Calculated properties

the reaction Ru(PhEt)(chd)* + O* → Ru(chd)* + cyclo[C(CH2CH3)CH(O)CHCHCHCH]* on Ru(10-15) precovered with 5.9 O per nm², 1.69 nm² cell, PhEt: ethylbenzene, chd: 1,3-cyclohexadiene / r2SCAN+rVV10//rev-vdW-DF2 (remark: the same calculation in rev-vdW-DF2 missed its lab check on clean surfaces' barriers; the layer rearranges into a higher form than its reference, and a lower one may exist; the search may have missed a lower arrangement of the layer; the clean surface's value is doubtful; the barrier may be too low, as DFT didn't follow the whole path; the clean surface was searched harder than the layer; only an estimate, as no saddle converged; the clean surface's cell may differ in width) / change in transition-state energy from the clean surface, with both energies relative to the gas 1.84 eV
decomposition of surface-bound H2O2 to surface-bound OOH and H on Mo(110) with 10.7 coadsorbed O atoms per nm², surface cell area 1.12 nm² / r2SCAN+rVV10//rev-vdW-DF2 (remark: the same calculation in rev-vdW-DF2 missed its lab check on clean surfaces' barriers; the layer has a lower arrangement that the search missed; only an estimate, as no saddle converged; the clean surface's value is doubtful) / change in transition-state energy from the clean surface, with both energies relative to the gas 0.78 eV
reaction HCOOH* → HCO* + OH* on Rh(211) precovered with 1.7 hfac per nm², 1.78 nm² cell, hfac: hexafluoroacetylacetonate / r2SCAN+rVV10//rev-vdW-DF2 (remark: the same calculation in rev-vdW-DF2 missed its lab check on clean surfaces' barriers; the layer has a lower arrangement that the search missed; the search may have missed a lower arrangement of the layer; the slab's lower magnetic state isn't used; the clean surface's cell may differ in width) / change in transition-state energy from the clean surface, with both energies relative to the gas 0.01 eV
reaction HCOOH* → HCO* + OH* on Ir(111) precovered with 1.9 (Cp) per nm², surface cell area 1.61 nm² / optB88-vdW//rev-vdW-DF2 (remark: the same calculation in rev-vdW-DF2 missed its lab check on clean surfaces' barriers; the layer has a lower arrangement that the search missed; the clean surface's cell may differ in width) / change in transition-state energy from the clean surface, with both energies relative to the gas 0.01 eV